Calculated properties

wurtzite gallium nitride (No. 186), boron substituting for gallium paired with a nitrogen self-interstitial, charge 0, Cs symmetry, local vibrational mode: the 6th highest of 10, mostly of atoms other than the defect's N and B, in a phonon gap by r2SCAN meta-GGA (remark: its lab check passed, but had no case like this) → harmonic vibrational frequency shift on substituting ¹⁰B for the defect's ¹¹B 2.0 cm-1, harmonic mode shift Δν on ¹⁵N labelling of one ¹⁴N site 1.36 Å away from the defect N -4.9 cm-1
hexagonal lanthanum oxide, aluminum substituting for lanthanum paired with nitrogen substituting for oxygen, charge -1, at a 4-fold site of O, C1 but nearly Cs symmetry, local vibrational mode: the 3rd highest of 4 by r2SCAN meta-GGA (remark: its lab check passed, but had no case like this) → harmonic isotopic shift on replacing ¹⁶O with ¹⁸O at a site 1.82 Å from the defect's Al -16.4 cm-1